Calculated properties

At the PBEsol + Boltzmann transport level, rock-salt NbC (Fm-3m) (remark: the same calculation in r2SCAN missed its lab check) shows a resistivity due to electron-phonon scattering at 295 K of 17.9 uOhm cm and a resistivity due to electron-phonon scattering at 373 K of 23.8 uOhm cm.

At the PBEsol + Boltzmann transport level, cubic YSn3 (remark: the same calculation in r2SCAN missed its lab check; the phonons aren't converged) shows a resistivity due to electron-phonon scattering at 295 K of 21.3 uOhm cm and a resistivity due to electron-phonon scattering at 373 K of 27.0 uOhm cm.